Computed values

| crystal | space group | theory | remark | ΔH_f [eV per atom] |
|---|---|---|---|---|
| HfMo2N3 | C2/m | DFT-PBE | - | -0.73 |
| In4AsSb3 | R3m | DFT (LDA) | - | -0.12 |
| FeCo2Ni | Cmmm | DFT-PBE | - | 0.01 |
| SnGeSc2Te5 | R3m | optB88-vdW | - | -0.77 |
| BiLiOS | P4/nmm | DFT (LDA) | - | -1.31 |
| Ni2AuPb | Fm-3m | BLYP | - | 0.17 |
| Ba2TiZrO6 | P4/mmm | vdW-DF | doubtful: it includes the strain energy of another functional's geometry | -3.45 |
| La2Ni3Si6 | Cmcm | DFT-PBE | - | -0.56 |